Calculated properties

solid Fe2(C3H6Se2)(CO)6 (C3H6Se2 has SMILES [Se-]CCC[Se-]), molecular crystal, space group P21, 2 formula units per primitive cell, an ordered model of a disordered crystal
functional: rev-vdW-DF2
mean Fe-C bond length: 1.766 Å
mean Fe-Se bond length: 2.383 Å
mean bridged Fe-Fe distance: 2.566 Å
shortest intermolecular C-H contact: 2.71 Å
shortest intermolecular O-H contact: 2.52 Å
shortest intermolecular Se-H contact: 2.94 Å